Calculated properties

r2SCAN+rVV10 predicts that Cs1 Er1 Se2 (R-3m) has an electron DOS effective mass of 1.1 m0, a N<sub>c</sub> at 300 K of 3e+19 cm⁻³, a CB1–CB2 separation of 1.88 eV, a hole effective mass of 0.71 m0, a hole density-of-states effective mass of 1.5 m0 and a valence band effective density of states N<sub>v</sub> at 300 K of 4.5e+19 cm⁻³.